Computed values

rev-vdW-DF2//r2SCAN+rVV10 gives an inhibitor layer of bis(dimethylamino)dimethylsilane (bound by SiMe2(NMe2)2 + H* → SiC4H12N* + C2H7N) on amorphous HfO2 with 6.7 OH/nm² (1.19 nm² supercell) (remark: r2SCAN+rVV10 missed its lab check on layers' densities and losses; one patch of a glass that a learned potential made; sensitive to the site) a ΔE_rxn per added molecule, 0 → 0.8 nm⁻² of -1.26 eV. r²SCAN gives a Ga atom (neighbours O at 1.84, 1.85, 1.88 and 1.88 Å; H at 2.18 Å; nearest metal Zn at 2.85 Å; 2.18 Å from the defect) at interstitial H (charge 0; as H on metal; nearest metals Zn at 1.7 Å, Ga at 2.2 Å, Zn at 2.8 Å, Ga at 2.8 Å and Ga at 3.0 Å) in amorphous InGaZnO4 (a-InGaZnO4) (remark: a learned potential made the glass; this form is never the stable one in HSE06) a spin-up minus spin-down s-electron count in the atomic PAW sphere of -0.004 electrons, a l = 1 projected spin population in the atom's PAW augmentation sphere of -0.002 electrons and an atomic d spin population ρd within the PAW radius of 0.007 electrons. vdW-DF2 gives Ni(CO)4 adsorbed on a bare NiAl(110) slab (molecular adsorption, coverage 1.08 nm⁻²) (remark: partly dissociated, with a bond stretched by over 18%; at best metastable, as a reacted form is lower in r2SCAN+rVV10) a shortest bond length between an C atom of the adsorbate and an Ni atom of the surface of 1.84 angstrom. HSE06 on r2SCAN geometries predicts that an In atom (bonded to 5 O; 3.71 Å from the defect) at an O vacancy (charge +2; the missing O was bonded to 3 In; nearest metals In at 2.5 Å, In at 2.7 Å, In at 2.8 Å, In at 2.9 Å and In at 3.6 Å) in amorphous In2O3 (a-In2O3) (remark: such values missed their lab check, which had only other elements; a learned potential made the glass) has a ¹¹⁵In C_Q of 238 MHz. ωB97X-D3(BJ) gives the reactant complex of the gas-phase protolysis MoO2Cl2 + N2H4 → MoO2(NH2NH)Cl + HCl (singlet) a Mo-Cl bond length (bond that breaks during the reaction) of 2.34 angstrom, a Mayer bond order of the Mo–Cl bond broken in the reaction of 0.90, a H-N bond length (bond that breaks during the reaction) of 1.02 angstrom, a Mayer bond order of the H–N bond broken in the reaction of 0.95, a r_Mo–N (bond formed during the reaction) of 2.26 angstrom and a molybdenum-nitrogen bond order from Mayer analysis for the bond that the reaction forms of 0.53. PBE0-D3(BJ)//ωB97X-D3(BJ) gives gaseous PbMe2 (name: dimethyllead) (remark: not checked against measurements) a vertical ionisation energy (VIE) of 7.91 eV, an AIE of 7.60 eV, a VEA of 0.58 eV, an adiabatic electron affinity of 0.68 eV and an anion vertical detachment energy of 0.69 eV. ωB97X-D3(BJ) gives the gas-phase reaction Hf(MeCp)2(CH3)2 + SiH3NHSiH3 → Hf(N(SiH3)2)(MeCp)(CH3)2 + MeCpH (second reactant: a molecular model of an imide bridge; surface modeled: silicon nitride; MeCpH: 1-methylcyclopentadiene) a ΔS_rxn at 298 K and 1 bar of 32.3 J/(mol K) and a ZPE correction to ΔH_rxn of -7.8 kJ mol⁻¹. LAK + Boltzmann transport with a constant relaxation time gives D022 TaPd3 [I4/mmm] (r2SCAN structure) (remark: the same calculation in r2SCAN missed its lab check on Hall coefficients for a constant mean free path) a weak-field ordinary Hall coefficient at 295 K with the magnetic field along the a axis of 2.69 ×10⁻¹⁰ m³/C, a 295 K low-field ordinary Hall coefficient (B along c, electrons negative, holes positive) of 3.82 ×10⁻¹⁰ m³/C and an ordinary Hall coefficient R0 in the weak-field limit at 295 K, averaged over directions (negative for electron-like carriers) of 3.07 ×10⁻¹⁰ m³/C. r2SCAN with semicore states predicts that an O atom (bonded to 3 In and 1 Ga at 1.85 to 2.36 Å) in amorphous In-Ga-Zn oxide (In:Ga:Zn = 2:1:1) (defect-free, quenched sample 3) (remark: such values missed their lab check; a learned potential made the glass) has a ¹⁷O quadrupolar coupling constant C_Q of -2.51 MHz. transition-state theory on HSE06-D3(BJ)//r2SCAN+rVV10 predicts that the etch step CHF3(g) → CHF2 (on 1 O) + F (on 2 Zn) (CHF3 breaking its C-F bond) on wurtzite-phase ZnO (10-10) surface without adsorbates (1.34 nm² surface cell) (remark: not checked against measurements; a lower path may exist) has a log10(r/s⁻¹) for barrier crossing per vacant site from the gas at 1 Torr and 25 °C of -30.9, a log10(r/s⁻¹) for barrier crossing per vacant site from the gas at 1 Torr and 250 °C of -16.8, a log10(r/s⁻¹) for barrier crossing per vacant site from the gas at 1 Torr and 600 °C of -9.0, a base-10 logarithm of the first-order rate constant in s⁻¹ for reaction of the adsorbed reactant at 25 °C of -27.3, a base-10 logarithm of the first-order rate constant in s⁻¹ for reaction of the adsorbed reactant at 250 °C of -10.2 and a base-10 logarithm of the first-order rate constant in s⁻¹ for reaction of the adsorbed reactant at 600 °C of -1.1. rev-vdW-DF2 gives decomposition of adsorbed CH3CCHCC to adsorbed CH3CCH and adsorbed C2 on the Mo(321) surface (remark: this method missed its lab check; the barrier may be far too high, as the path may not begin at the reactant's lowest pose) a reaction barrier measured from the adsorbed reactant of 0.70 eV. CCSD(T)//ωB97X-D3(BJ) predicts that the gas-phase dissociative ionization e⁻ + CH2NH2 → CH2=NH + H⁺ + 2 e⁻ (parent molecule: aminomethyl radical) (remark: not checked against measurements) has a minimum energy thermochemically required for the reaction at 0 K of 15.14 eV. rev-vdW-DF2 gives CHCCHCCH adsorbed on the Al/Ir termination of IrAl(110) a closest C(ads)–Ir(surf) contact of 2.10 angstrom, a closest C(ads)–Al(surf) contact of 2.18 angstrom, a d(C–H) in the adsorbate of 1.10 angstrom and a longest C-C bond length in the adsorbate of 1.49 angstrom. B3LYP-D4/C-PCM predicts that the fifth transition state in the aqueous cleavage of the Si-N bond of Si(NH2)2F-NHSiH3 (a cluster model of silicon nitride) by HF (6 further explicit waters, etchant at 1 mol/L, associative path; at this point: H transfer) has a Si-N bond distance (bond to the leaving group) of 1.890 angstrom and an imaginary frequency magnitude of 493 cm-1. r²SCAN predicts that an In dangling bond (backed by two P and one O) with added H near the interface of Al2O3 on In-terminated InP(001) (0.4 Å into InP from interface 1 (cation-terminated top (001) face of InP, in contact with Al2O3)) (remark: one site in one model; includes a wider rearrangement of the stack; a lower structure may be missing; not checked against measurements) has a defect passivation energy with a reservoir of H2 molecules and a mid-gap Fermi level in InP (negative for an exothermic reaction) of 0.00 eV. rev-vdW-DF2 gives H on Se's site in free-standing monolayer GaSe (remark: a lower bound, as the guest's own compounds aren't counted; not checked against measurements) a formation energy at q = 0 under gallium-rich conditions with H2 gas as the hydrogen source of 1.78 eV and a formation energy at q = 0 under selenium-rich conditions with H2 gas as the hydrogen source of 2.83 eV. ωB97M-V//ωB97X-D3(BJ) predicts that loss of F⁻ from gaseous CdF⁻ leaving a neutral Cd atom (remark: not checked against measurements) has a dissociation energy D_0 of 1.37 eV. r²SCAN predicts that P on Si's site next to interstitial O in 4H-SiC [P63mc] (in its lowest form at each charge) (remark: not checked against measurements) has a charge-state +1 relaxation volume, Fermi level pinned to the valence band edge of 7.5 Å^3, a V_rel (q = +1, EF = CBM) of 7.8 Å^3, a ∂E^f/∂ε_biax, (001) plane, tensile ε > 0, q = +1, EF = VBM of -29 meV/%, a strain sensitivity of the defect formation energy under [100] uniaxial tensile stress, signed minimum over orientations (q = +1, Fermi level at VBM) of -35 meV/% and a max. dE_f/dε over orientations (uniaxial stress ∥ [100], tensile ε > 0, q = +1, EF = E_VBM) of 20 meV/%. HSE06-D3(BJ)//r2SCAN+rVV10 gives the reaction O-H* + SiHCl3 → O-SiHCl2* + HCl on dried amorphous SiO2, with strained, exposed Si and 1.4 free OH per nm² (1.45 nm² cell) (remark: not checked against measurements; one patch of a glass that a learned potential made; the slab has a lower form) a reaction energy to the adsorbed products, relative to the separated reactants of -0.88 eV, a reaction energy from the separated reactants to the separated products of -0.61 eV and a desorption energy of the gaseous by-product of 0.27 eV. r2SCAN+rVV10 on rescaled r2SCAN geometries gives diffusion of interstitial N in Ni3Si [#221] (remark: not checked against measurements; reaching this path from the most stable site may cost more) an Em (3D diffusion, without ZPE) of 1.21 eV and a migration energy Em for three-dimensional diffusion including r2SCAN ZPE of 1.17 eV. r2SCAN-D4//ωB97X-D3(BJ) predicts that the gas-phase dissociative ionization e⁻ + SeH → Se⁺ + H + 2 e⁻ (remark: not checked against measurements) has a minimum energy thermochemically required for the reaction at 0 K of 13.04 eV. CCSD(T)//ωB97X-D3(BJ) predicts that the gas-phase dissociation CH3F → CH3 + F (remark: not checked against measurements) has a BDE at 0 K of 4.67 eV. r2SCAN-D4//ωB97X-D3(BJ) gives gaseous WSF (name: fluorosulfidotungsten) (remark: not checked against measurements) a vertical ionisation energy (VIE) of 9.18 eV, an AIE of 8.40 eV and a VEA of 1.56 eV. LDA predicts that polar orthorhombic (Pca21) ZrO2 with Y on 3.12% of the cation sites and F on 1.56% of the anion sites (unstressed, one Zr31YO63F special quasi-random structure, single-domain, long axis labelled 1, positive 3 along the polarization relative to the fluorite parent phase) (remark: not checked against measurements) has a piezoelectric charge coefficient (d33) of -3.4 pm/V, a piezoelectric charge coefficient (d31) of -0.6 pm/V, a piezoelectric charge coefficient (d32) of -2.9 pm/V, a piezoelectric charge coefficient (d15) of -2.0 pm/V, a piezoelectric charge coefficient (d24) of 8.9 pm/V and an effective piezoelectric coefficient d33,f of a clamped film along c of -4.64 pm/V. r²SCAN gives a substitutional Ce dopant in Si (remark: the spin is unsure) an unpaired electron number in the q = +1 state of 1, an unpaired electron number in the q = 0 state of 2, an unpaired electron number in the q = -1 state of 1, a Ce site-projected magnetic moment inside the PAW augmentation sphere, defect charge +1 of 0.93 Bohr magnetons, a Ce site-projected magnetic moment inside the PAW augmentation sphere, defect charge 0 of 1.03 Bohr magnetons and a Ce site-projected magnetic moment inside the PAW augmentation sphere, defect charge -1 of 0.93 Bohr magnetons. r2SCAN + Landauer transport gives a melt-quenched TaN film of about 10 Å thickness between two fcc Ir(111) crystals (mean of 3 small samples, listed from the bottom up, close-packed rows parallel, the two leads aligned) (remark: this method missed its lab check on sharp joins of pure metals; a learned potential made the glass; the film is partly ordered) an area-normalized resistance of 6.04 fΩ m². PBE0-D3(BJ)/SMD//B3LYP-D4 gives the aqueous oxidation of the Si-Ge bond of Si(GeH3)2F-GeH3 (a cluster model of SiGe) by peracetic acid (3 further explicit waters, etchant at 1 mol/L, multistep oxidation) (remark: this method missed its lab check; ωB97M-V's barriers for Ge and SiGe are far above those from measured etch rates) an effective activation Gibbs energy at 25 °C (maximum rise above the lowest preceding minimum, reactants included) of 69.4 kJ mol⁻¹ and a log10 of the pseudo-first-order Eyring rate constant per bond in s⁻¹ at 25 °C and 1 mol/L etchant of 0.6. transition-state theory on rev-vdW-DF2//r2SCAN+rVV10 (no better than guessing on published processes) predicts that the initial uptake of MoOCl4 with no inhibitor on bare Ir(111) surface relative to amorphous SiO2 with 4.1 OH nm⁻² (P_prec = 10 Pa) (remark: this method missed its lab check on sticking probabilities; first steps on ideal surfaces, not a film's selectivity; one patch of a glass that a learned potential made; the slab has a lower form; this approach missed its lab check on selectivity; uptake on Ir(111) may be too high) has a log10 of the relative uptake rate on Ir(111) versus SiO2 at 250 °C of 2.3, a log10 of the relative uptake rate on Ir(111) versus SiO2 at 400 °C of 2.9 and a log10 of the relative uptake rate on Ir(111) versus SiO2 at 550 °C of 2.7. HSE06 + transition-state theory with a kT/h prefactor predicts that the Si dangling bond with one Ge, one O and one Si neighbour near the interface of HfO2/SiO2 on (001)-oriented Si0.75Ge0.25 strained to Si (0.6 Å into the Si0.75Ge0.25 from interface 1, the upper (001) face of Si0.75Ge0.25 against SiO2, total charge 0, reaction: Si• + H2S → Si-SH + H) (remark: one path at one site in one model; the released atom ends up bonded, not free; an end point may not be fully relaxed; more than one step, with one saddle converged; the path dips below its end; not checked against measurements) has a log10 kr (s⁻¹, ZPE-corrected, T = 125 °C) of 7.8 and a log10 kr (s⁻¹, ZPE-corrected, T = 400 °C) of 10.1. HSE06 on r2SCAN geometries gives an O atom (neighbours Ga at 1.87 Å (which has 4 O), Ga at 1.88 Å (5 O), Ga at 1.89 Å (4 O); 2.4 Å from the defect) at an O vacancy (charge 0; the missing O was bonded to 4 Ga; nearest metals Ga at 1.5 Å, Ga at 1.8 Å, Ga at 2.3 Å, Ga at 2.3 Å and Ga at 3.4 Å) in amorphous Ga2O3 (a-Ga2O3) (remark: such values missed their lab check; a learned potential made the glass) a ¹⁷O quadrupolar coupling constant C_Q of 7.45 MHz and a η (EFG) of 0.12. PBE0-D3(BJ)//ωB97X-D3(BJ) predicts that gaseous MoBr5 (name: molybdenum pentabromide) (remark: not checked against measurements; a ground state's spin is unsure) has an AIE of 8.75 eV. RPBE//r2SCAN+rVV10 gives the reaction Hf* + 4 F* + HBr(g) → Hf vacancy + HfF3Br(g) + HF(g) at a top Hf atom (originally bonded to 6 F) on amorphous HfOF2 (1.39 nm² cell) (remark: r2SCAN+rVV10 missed its lab check on which materials etch; one site of one small amorphous model) an overall energy of reaction per atom etched of 0.98 eV.